ZrHfO$_{4}$ (space group Cmmm, no. 65) by LDA (remark: doubtful: it includes the strain energy of another functional's geometry) -> formation energy -3.85 eV/atom
hexagonal CdTe(10-10), 7.9 Å thick film by LDA -> electron affinity 4.21 eV [experiment: CdTe (cubic, F-43m): electron affinity 4.28 eV]